Within r2SCAN+rVV10, a substrate-free ZrO2 film 2 cation layers thick, cut parallel to the (111) plane of the cubic Fm-3m crystal (uncovered surfaces, symmetry kept fixed) (remark: not checked against measurements; keeps its phase only while its symmetry is held) is found to have a cation layer 1–2 spacing (surface layer = 1, avg. of both sides) of 2.847 Å.
an antipolar o-HfO2 (001) film (Pbca, freestanding, 2 cation layers thick) (indexed with a = 10.0 Å, b = 5.2 Å, c = 5.0 Å, no adsorbates) was studied in r2SCAN+rVV10 (remark: not checked against measurements; the film left that phase as it relaxed, and what it became depends on the search), where its cation layer 1–2 spacing (surface layer = 1, avg. of both sides) equals 2.754 Å.
a freestanding (101)-oriented tetragonal Hf0.5Zr0.5O2 (P42/nmc) thin film with a thickness of 5 cation layers (hkl relative to a 3.6 Å × 3.6 Å × 5.2 Å cell, alternating Hf and Zr cation planes, each surface covered with 4 H2O per 45 Å² cell) was studied in r2SCAN+rVV10 (remark: not checked against measurements; it may have no barrier to the lower form; sensitive to the arrangement of H; only metastable), where its cation layer 1–2 spacing (numbering from the higher-E_vac side) equals 2.978 Å, its cation layer 2–3 spacing (numbering from the higher-E_vac side) equals 2.958 Å, its cation layer 3–4 spacing (numbering from the higher-E_vac side) equals 2.957 Å and its cation layer 4–5 spacing (numbering from the higher-E_vac side) equals 2.978 Å.